At the r2SCAN with HSE06 band edges + a polaron self-interaction correction level, Zr<sub>Cd</sub> in zincblende CdS [F-43m] (remark: such peaks were too low in GaN) shows a luminescence band maximum for radiative capture of a hole by the defect with charge +1 of 1.42 eV.
At the ωB97X-D3(BJ) level, gaseous MnI(CO)5⁺ (doublet, cation of: pentacarbonyliodomanganese) shows a minimum stockholder (Hirshfeld) spin population summed over C and O of one carbonyl ligand of -0.01 and a max Hirshfeld ρ<sub>spin</sub> on one CO ligand of 0.01.
At the HSE06-D3(BJ)//r2SCAN+rVV10 level, a neutral In atom on Al's site in pristine AlN(11-20) (periodic cell with a 1.07 nm² cross section) (remark: its k-points omit Γ, so the gap may be too wide) shows a calculated gap of the thin slab with its surface states (with In in the top atomic layer) of 3.67 eV, a highest occupied level of the slab (with In in the top atomic layer, relative to vacuum) of -6.38 eV, a lowest unoccupied level of the slab (with In in the top atomic layer, relative to vacuum) of -2.72 eV, a calculated gap of the thin slab with its surface states (with In in the second atomic layer) of 4.63 eV, a highest occupied level of the slab (with In in the second atomic layer, relative to vacuum) of -6.63 eV and a lowest unoccupied level of the slab (with In in the second atomic layer, relative to vacuum) of -2.01 eV.
According to r2SCAN+rVV10, the reaction Si-O + HF → Si-F + H-O of one molecule with one Si-O bond in densified a-SiO<sub>2</sub> (one site picked for a low TS, d(Si–O) = 1.65 Å, CN(attacked Si) = 4 O, CN(leaving O) = 2 Si, θ(Si–O–Si) = 124°, pre-reactive complex) (remark: the glass is a bond-switching model) has an interatomic distance from the attacked Si center to the leaving-group O of 1.68 Å, a Si(attacked)–F(molecule) distance of 1.95 Å, a distance of the transferred hydrogen atom from the molecule's fluorine atom of 1.02 Å and an O(leaving)–H(transferred) distance of 3.04 Å.
At the PBE0-D3(BJ)//ωB97X-D3(BJ) level, the reaction NiHF(g) + e⁻ → NiF⁺(g) + H(g) + 2e⁻ (remark: not checked against measurements) shows a thermochemical threshold E<sub>th</sub>(0 K) of 11.92 eV.
At the r2SCAN+rVV10 level, the reaction [C7H7N]H* + Hf(NMe2)4 → [C7H7N]Hf(NMe2)3* + HNMe2 (Hf(NMe2)4 = tetrakis(dimethylamido)hafnium) at a full inhibitor layer of p-toluidine (bound by toluidine → C7H8N* + ½ H2; 2.0 per nm²) on clean W(110) (lateral cell area: 1.48 nm²) shows a shorter reacting H-N distance at the transition state of 1.18 Å, a longer of the two reacting H-N distances at the TS of 1.48 Å, a shorter reacting Hf-N distance at the transition state of 2.19 Å and a longer of the two reacting Hf-N distances at the TS of 3.51 Å.
According to r2SCAN + T-matrix and Boltzmann transport, As<sub>C</sub> in 3C-SiC (charge state +1, free-carrier scattering neglected, defect concentration 1 × 10²⁰ cm⁻³, T = 300 K, RTA) (remark: this method missed its lab check on dopants that give free carriers; the defect's scattering is probably a little low; may not be converged in the phonon mesh) has a phonon frequency at 50% cumulative lattice thermal conductivity of 2.1 THz and a mean free path below which phonons carry 50% of the heat of 2200 nm.
At the HSE06 level, La,Al-codoped polar orthorhombic (Pca2_1) HfO<sub>2</sub> with La on 3.12% and Al on 3.12% of the cation sites and compensating vacancies on 1.56% of the O sites (relaxed lattice parameters and positions (zero stress), one Hf<sub>30</sub>LaAlO<sub>63</sub> SQS, no configurational averaging) shows a one third of the trace of the static dielectric tensor at fixed strain of 21.3, a static dielectric constant along the long a axis at fixed strain of 19.4, a clamped static relative permittivity along b of 21.9 and a κ along the polar axis c (static, fixed strain) of 22.6.
At the transition-state theory on rev-vdW-DF2//r2SCAN+rVV10 level, the reaction SiH3CH3(g) → SiH2CH3* + H* (dissociative adsorption; SiH2CH3 goes to the As atom and H to the Si atom) at the two atoms of one dimer (bare Si and bare As) on 2×1-reconstructed clean Si(001) (2.36 nm² slab cell) (remark: r2SCAN+rVV10 missed its lab check on barriers) shows a log10 r (r in s⁻¹ per free site), from the gas phase at 1 Torr and 400 °C of 0.1, a log10 r (r in s⁻¹ per free site), from the gas phase at 1 Torr and 600 °C of 0.5, a log10 r (r in s⁻¹ per free site), from the gas phase at 1 Torr and 800 °C of 0.8, a log10 r (r in s⁻¹ per free site), from the gas phase at 1 Torr and 1000 °C of 1.1, a log k (base 10, s⁻¹) referenced to the adsorbed state, T = 400 °C of 7.5 and a log k (base 10, s⁻¹) referenced to the adsorbed state, T = 600 °C of 8.5.
At the PBEsol at r2SCAN's lattice level, Si on Hf's site next to Sn on Hf's site in monoclinic HfO2 [P21/c] (charge -2, C1 symmetry, local vibrational mode: the 3rd highest of 3) (remark: its lab check passed, but had no case like this; the structure may be metastable in r2SCAN; may lie within the host's longitudinal optical band) shows a harmonic wavenumber ν̃ of 811 cm^-1.
According to r2SCAN+rVV10, wurtzite-structure AlN containing 4.17 at.% lithium and 4.17 at.% vanadium relative to total cations (unstressed, one Al<sub>44</sub>Li<sub>2</sub>V<sub>2</sub>N<sub>48</sub> SQS, +P to −P along the lowest unconstrained path located, 48 f.u. switched) (remark: not checked against measurements) has a polarisation switching barrier of 83.1 meV per formula unit.
At the scalar-relativistic r2SCAN level, the S + Mn system (two neutral atoms in free space) (lowest-lying electronic state obtained) shows an energy difference ΔE between the second-lowest and lowest electronic configurations found at a separation of 1.2 Å of 0.37 eV, an energy difference ΔE between the second-lowest and lowest electronic configurations found at a separation of 1.3 Å of 0.34 eV, an energy difference ΔE between the second-lowest and lowest electronic configurations found at a separation of 1.4 Å of 0.46 eV, an energy difference ΔE between the second-lowest and lowest electronic configurations found at a separation of 1.5 Å of 0.68 eV and an energy difference ΔE between the second-lowest and lowest electronic configurations found at a separation of 1.6 Å of 0.93 eV.
According to r2SCAN with HSE06 band edges, Ag<sub>i</sub> in B-Ta<sub>2</sub>O<sub>5</sub> [C2/c] (Δμ<sub>i</sub> = 0 for all elements, relative to the elemental phases) (remark: a lower state may be missing; not checked against measurements) has a defect formation energy at mid-gap of 1.60 eV and a defect charge state q (E<sub>F</sub> at midgap) of 1 e.
At the transition-state theory with Eckart tunneling on r2SCAN-D4//ωB97X-D3(BJ) level, the gas-phase formation of Al(CH<sub>3</sub>O)(CH<sub>3</sub>)<sub>2</sub> and H<sub>2</sub> from AlH(CH<sub>3</sub>)<sub>2</sub> and CH<sub>3</sub>OH by protonolysis (remark: the same calculation in ωB97M-V missed its lab check on rates; overstated, as the saddle lies below the reactants) shows a common logarithm of the high-pressure limiting rate coefficient in cm³ molecule⁻¹ s⁻¹ at 100 °C of -9.3, a common logarithm of the high-pressure limiting rate coefficient in cm³ molecule⁻¹ s⁻¹ at 200 °C of -9.4, a common logarithm of the high-pressure limiting rate coefficient in cm³ molecule⁻¹ s⁻¹ at 300 °C of -9.7 and a common logarithm of the high-pressure limiting rate coefficient in cm³ molecule⁻¹ s⁻¹ at 400 °C of -10.2.
At the ωB97M-V//ωB97X-D3(BJ) level, the gas-phase dissociative ionization e⁻ + ZrCl3(OEt) → ZrCl3 + OEt⁺ (rearranged) + 2 e⁻ (remark: not checked against measurements) shows a thermochemical threshold E<sub>th</sub>(0 K) of 11.22 eV.
At the HSE06 on r2SCAN geometries level, a Ga atom (neighbours O at 1.87, 1.93, 1.96, 1.96 and 2.19 Å; nearest metal Ga at 2.96 Å; 4.47 Å from the defect) at an O vacancy holding two H (charge +1; as one H on metal and a hydroxyl; the missing O was bonded to 3 Ga; nearest metals Ga at 1.9 Å, Ga at 1.9 Å, Ga at 2.5 Å, Ga at 3.3 Å and Ga at 3.5 Å) in amorphous Ga2O3 (remark: not checked against measurements; a learned potential made the glass; this method's Ga and In couplings were 30 to 70% too small in two measured radicals; the isotropic part lacks core polarization; this form is never the stable one in HSE06) shows a Fermi contact term of the ⁶⁹Ga nucleus of 74.5 MHz, a ⁶⁹Ga principal hyperfine coupling (smallest in magnitude) of 72.9 MHz, an intermediate-magnitude principal value of the ⁶⁹Ga hyperfine tensor of 73.5 MHz and a principal ⁶⁹Ga HFCC (largest in magnitude) of 77.1 MHz.
According to r2SCAN+rVV10, a vacuum-separated ZrO<sub>2</sub> (101) slab containing 8 cation planes and constructed from the non-centrosymmetric orthorhombic structure (space group Pca2_1) (polar direction c, strained +3% along both in-plane directions, no surface passivation) (remark: not checked against measurements; it may have no barrier to the lower form; only metastable) has an average M–O_2c bond length on the negative polar face of 1.99 Å, a mean Bader charge q<sub>B</sub> of oxygen with 2 cation neighbours at the negatively polarised face of -1.25 e, an average M–O_3c bond length on the negative polar face of 2.17 Å and a mean Bader charge q<sub>B</sub> of oxygen with 3 cation neighbours at the negatively polarised face of -1.35 e.
According to ωB97M-V//ωB97X-D3(BJ), gaseous Nb(NtBu)Br (name: bromo(tert-butylimido)niobium) has a weight of Nb-centered 4d orbitals in the vertical-ionization hole orbital of 86 %, a weight of Br-centered 4p orbitals in the vertical-ionization hole orbital of 8 %, a fraction of the vertically ionized orbital outside the occupied free-atom shells of 5 % and a r<sub>rms</sub> of the orbital vacated on vertical ionisation of 1.4 Å.
At the HSE06 on r2SCAN geometries level, the metal with the most spin at interstitial H (charge 0; with a neutral H atom or a hole on O) in amorphous oxide of In and Zn in the atomic ratio 1:2 (remark: a learned potential made the glass; the isotropic part lacks core polarization; such forms are almost never the stable ones; some sites aren't minima in HSE06; most sites ionize in HSE06) shows an isotropic ⁶⁷Zn hyperfine coupling (mean over 12 sites where that is Zn) of -41.0 MHz, an isotropic ⁶⁷Zn hyperfine coupling (lowest of 12 sites where that is Zn) of -68.0 MHz, an isotropic ⁶⁷Zn hyperfine coupling (highest of 12 sites where that is Zn) of 4.0 MHz and a scatter (1σ) of the isotropic ⁶⁷Zn hyperfine coupling (over 12 sites where that is Zn) of 24 MHz.
At the LAK on r2SCAN geometries level, a Zn atom (bonded to 4 O at 1.93 to 2.13 Å) in InGaZnO<sub>4</sub> (amorphous) (defect-free, melt-quenched sample 4) (remark: such values missed their lab check; a learned potential made the glass) shows a nuclear quadrupole coupling constant C_Q of ⁶⁷Zn of 23.8 MHz.
According to PBEsol + Boltzmann transport with electron-phonon scattering, Heusler SnNi<sub>2</sub>Lu (remark: the same calculation in r2SCAN missed its lab check) has a phonon contribution to the electrical resistivity at 295 K of 40.5 μΩ-cm and an EMFP at 295 K (ρλ product / phonon-limited resistivity) of 2.97 nm.
At the r2SCAN+rVV10 level, the etch step XeF2(g) → F (on 1 Si) + XeF (on 1 Si) (XeF2 breaking its Xe-F bond) on adsorbate-free CoSi<sub>2</sub> (111) facet ending in a Si–Co–Si sandwich (lateral cell area of 1.10 nm²) (remark: not checked against measurements) shows a reaction energy with the separated reactants as the zero of energy of -3.13 eV.
At the r2SCAN + Landauer transport level, C in bcc Mo (at the Σ7 (321)[-111] STGB) (interstitial segregant, 1.08 atoms/nm² of boundary) (remark: this method missed its lab check on pure metals' clean boundaries; may not be converged) shows an additional specific resistance due to the solute of 0 fΩ m², an area-specific resistance of 0.766 fΩ m², a mean reflection coefficient for electrons of 47.7 % and a Landauer G/A of 0.6228 ×10¹⁵ S/m².
At the HSE06 on r2SCAN+rVV10 geometries level, polar orthorhombic (Pca21) ZrO<sub>2</sub> with Ge on 6.25% of the cation sites (film orientation (111), 0% biaxial strain, single quasi-random Zr<sub>30</sub>Ge<sub>2</sub>O<sub>64</sub> supercell, lowest unconstrained path located for switching 32 formula units) (remark: not checked against measurements; the path passes a structure below both polar states) shows a polarisation switching barrier of 5.9 meV per formula unit.